First-principles data

With LAK on r²SCAN geometries, we obtain for an O atom (bonded to 3 In; 3.93 Å from the defect) at an O vacancy (charge +2; the missing O was bonded to 4 In; nearest metals In at 2.0 Å, In at 2.5 Å, In at 2.9 Å, In at 3.0 Å and Zn at 3.2 Å) in amorphous In-Zn oxide (In:Zn = 5:1) (remark: such values missed their lab check; a learned potential made the glass; includes a lasting rearrangement of the glass) an electric quadrupole coupling constant C_Q of the O-17 nucleus of 3.54 MHz. Calculations on S on Si's site in diamond cubic Si (space group Fd-3m) (charge +1, spin 1/2, about Td symmetry, nucleus: S with 4 Si at 2.44 Å, part of the defect, 2.44 Å from the atom with the most spin) with DD-PBE0 on HSE06 geometries yield a quadrupole coupling constant (QCC) eQV_zz/h for sulfur-33 of 0.00 MHz and a N↑ − N↓ in the atom's Voronoi cell of 0.046 electrons. With PBEsol ΔSCF on HSE06 geometries, we obtain for an N atom (bonded to 3 Ga at 1.84 to 1.86 Å; 0.0 Å from the defect's centre; 0.8 Å into the GaN from the interface at the N face (000-1) of GaN) at an N dangling bond (backed by three Ga) (charge -1; 0.8 Å into the GaN from the interface at the N face (000-1) of GaN) in a stack of GaN with Si3N4 films on its polar faces (remark: atoms' shifts narrowly missed their lab check; one small model of the interface) a N 1s core-level shift relative to the mean binding energy inside defect-free GaN of -1.54 eV, an initial-state component of the N 1s binding-energy shift, referenced to the average peak position inside the pristine GaN of -1.62 eV and a core-hole screening term in the nitrogen 1s photoemission shift from the mean line inside the GaN before the defect is introduced of 0.08 eV. With r²SCAN+rVV10, we obtain for monoclinic (P21/c) Hf0.5Zr0.5O2 with Y on 12.5% of the cation sites and compensating vacancies on 3.12% of the O sites (clamped to the polar phase's (001) plane at +2% biaxial strain, in its own lowest orientation, one quasi-random Hf14Zr14Y4O62 cell) (remark: not checked against measurements) an energy difference from the polar Pca2_1 film, E − E_film(Pca2_1) of -44.6 meV per formula unit. Calculations on Ca on Bi's site in BiSbTe3 (space group P2/m) (an ordered alloy, in the growth that favours it most, with chemical potentials relative to the elements of -3.83 eV for Ca and -0.67 eV for Bi) with r²SCAN+rVV10 with HSE06 band edges (remark: an unsure finite-size correction; not checked against measurements) yield a defect formation energy at the valence band maximum (q = -1) of 0.50 eV and a ΔHf (EF = E_VBM + Eg/2) of 0.20 eV. With PBEsol, we obtain for the band of the wag of NH2 bonded to Ga (4 modes per cell) at the reacting site before the step N-H* + HfCl4 → N-HfCl3* + HCl on saturated GaN(10-10) with one Ga–NH2 bond per topmost Ga and one N–H bond per topmost N (1.0 nm² cell) an intensity-weighted band centre (harmonic) of 698 cm⁻¹. With r²SCAN with half a core hole, we obtain for an O atom (neighbours In at 2.02 Å (which has 5 O), In at 2.05 Å (5 O), Zn at 2.09 Å (5 O), Zn at 2.33 Å (5 O); 2.54 Å from the defect) at an O vacancy (charge +2; the missing O was bonded to 3 In and 1 Zn; nearest metals Zn at 1.8 Å, In at 2.5 Å, In at 2.7 Å, In at 2.7 Å and Zn at 3.0 Å) in a-In-Zn-O (cation ratio In:Zn = 1:1) (1 eV broadening, energy scale calibrated to ZnO's measured peak) (remark: not checked against measurements; a learned potential made the glass; includes a lasting rearrangement of the glass) an absolute height of the 1st of 4 peaks in the oxygen K-edge absorption spectrum of 0.84 Mb, a σ_peak (O K-edge, 2nd of 4 peaks) of 0.97 Mb, an O K-edge XANES peak cross-section (peak 3 of 4) of 0.86 Mb and a photoabsorption cross-section σ at O K-edge peak 4 of 4 of 0.44 Mb. Calculations on the reaction SnCl2(g) → SnCl2* (addition to dangling bonds; the Sn atom bridges the two sites) at neighbouring atoms of two dimers in one row (bare Ge and bare Ge) on bare Ge(001)-2×1 surface (2.56 nm² cell) with r²SCAN+rVV10 (remark: the saddle may be that of another motion) yield a zero-point vibrational energy (ZPVE) correction to the barrier height, measured from the adsorbed state of -0.01 eV and a zero-point correction to ETS, with the separated reactants as the zero of energy of 0.02 eV.